[PBEsol+DMFT] powellite (MoCaO4), germanium replacing oxygen, 1 of 16 replaced: largest lasting moment of a d shell in the paramagnet = 0.158 μB, largest instantaneous moment of a d shell = 1.601 μB
[PBEsol+DMFT] VAlO4 (P2/c, #13), neutral oxygen vacancy (next to 1 Al and 2 V), supercell size: 24 atoms: largest lasting moment of a d shell in the paramagnet = 0.967 μB, largest instantaneous moment of a d shell = 1.580 μB
[PBEsol+DMFT] CrTaB4 (P6/mmm, #191), (11-20) facet, 9.2 Å thick: largest lasting moment of a d shell in the paramagnet = 0.784 μB, largest instantaneous moment of a d shell = 2.050 μB, mass enhancement of the quasiparticles = 1.462
[PBEsol+DMFT] TaNbFe2Co2Ga2 (P-4m2): largest lasting moment of a d shell in the paramagnet = 0.575 μB, largest instantaneous moment of a d shell = 1.758 μB, mass enhancement of the quasiparticles = 1.853
[PBEsol+DMFT] BiNiLaBaO6 (Cm, #8), germanium replacing bismuth, 1 of 4 replaced: largest lasting moment of a d shell in the paramagnet = 1.584 μB, largest instantaneous moment of a d shell = 1.739 μB
[PBEsol+DMFT] GaFe2Sr3O9 (P-3m1, #164), neutral oxygen vacancy (next to 2 Fe), supercell size: 45 atoms: largest lasting moment of a d shell in the paramagnet = 3.840 μB, largest instantaneous moment of a d shell = 3.968 μB
[PBEsol+DMFT] L21 Fe2MnSi, indium replacing silicon, 1 of 8 replaced: largest lasting moment of a d shell in the paramagnet = 2.935 μB, largest instantaneous moment of a d shell = 3.225 μB
[PBEsol+DMFT] Cu4O3 (I41/amd): largest lasting moment of a d shell in the paramagnet = 0.840 μB, largest instantaneous moment of a d shell = 0.944 μB
[PBEsol+DMFT] MoLuO4 (C2/c, #15), lanthanum replacing lutetium, 1 of 4 replaced: largest lasting moment of a d shell in the paramagnet = 0.857 μB, largest instantaneous moment of a d shell = 1.641 μB
[PBEsol+DMFT] CrIn2ScO6 (R3, #146): largest lasting moment of a d shell in the paramagnet = 2.937 μB, largest instantaneous moment of a d shell = 3.067 μB
[PBEsol+DMFT] Fe4CaSb12 skutterudite, neutral native calcium interstitial, supercell size: 34 atoms: largest lasting moment of a d shell in the paramagnet = 0.483 μB, largest instantaneous moment of a d shell = 1.716 μB
[PBEsol+DMFT] NbTeBr3 (P2/c, #13): largest lasting moment of a d shell in the paramagnet = 0.021 μB, largest instantaneous moment of a d shell = 1.592 μB
[PBEsol+DMFT] MnAsS4, neutral S-on-As antisite in a sheet, 36-atom cell: largest lasting moment of a d shell in the paramagnet = 2.444 μB, largest instantaneous moment of a d shell = 2.830 μB
[PBEsol+DMFT] MnCaCs2F6 (Fm-3m, #225), neutral fluorine vacancy, supercell size: 30 atoms: largest lasting moment of a d shell in the paramagnet = 4.925 μB, largest instantaneous moment of a d shell = 4.933 μB
[PBEsol+DMFT] Au4CoFe (Pm, #6): largest lasting moment of a d shell in the paramagnet = 2.714 μB, largest instantaneous moment of a d shell = 2.833 μB
[PBEsol+DMFT] Ti3Ir4In (P4/mmm), Cd substituting for In, 1 in 4: largest lasting moment of a d shell in the paramagnet = 0.096 μB, largest instantaneous moment of a d shell = 1.561 μB
[PBEsol+DMFT] CrY3Mg2S8 (R-3m, #166): largest lasting moment of a d shell in the paramagnet = 3.186 μB, largest instantaneous moment of a d shell = 3.377 μB
[PBEsol+DMFT] Ni2Pd3Ru (P2/m, #10): largest lasting moment of a d shell in the paramagnet = 0.741 μB, largest instantaneous moment of a d shell = 1.726 μB, mass enhancement of the quasiparticles = 1.793
[PBEsol+DMFT] orthorhombic perovskite VCaO3: largest lasting moment of a d shell in the paramagnet = 0.429 μB, largest instantaneous moment of a d shell = 1.573 μB, mass enhancement of the quasiparticles = 1.692
[PBEsol+DMFT] Sn4VS5Se5 (P3m1, #156), neutral tin vacancy (site 3 of 4), supercell size: 45 atoms (remark: doubtful: the cells may differ in a second way, such as a distortion that only some of them made, so their differences needn't come from the stated change): largest lasting moment of a d shell in the paramagnet = 1.918 μB, largest instantaneous moment of a d shell = 2.383 μB
[PBEsol+DMFT] PtCoIr2 (P4mm, #99): largest lasting moment of a d shell in the paramagnet = 0.695 μB, largest instantaneous moment of a d shell = 1.620 μB, mass enhancement of the quasiparticles = 1.606
[PBEsol+DMFT] Fe2LaCaO6 (Pmn21, #31), scandium replacing lanthanum, 1 of 4 replaced: largest lasting moment of a d shell in the paramagnet = 4.229 μB, largest instantaneous moment of a d shell = 4.324 μB
[PBEsol+DMFT] Pt2CoFe (I4/mmm, #139), (100) facet, 3.8 Å thick: largest lasting moment of a d shell in the paramagnet = 2.937 μB, largest instantaneous moment of a d shell = 3.060 μB
[PBEsol+DMFT] Nb2VPd9 (P4/mmm), neutral Pd vacancy (site 1 of 4), 24-atom cell: largest lasting moment of a d shell in the paramagnet = 3.019 μB, largest instantaneous moment of a d shell = 3.208 μB